DFT results

Si at the Σ5(001) twist GB in fcc Rh (1.38 solute atoms per nm²) was studied in DFT-PBEsol (remark: the same calculation in r2SCAN missed its lab check), where its solute segregation energy from its most stable site in bulk Rh to the most favourable segregation site (negative for exothermic segregation) equals -0.57 eV.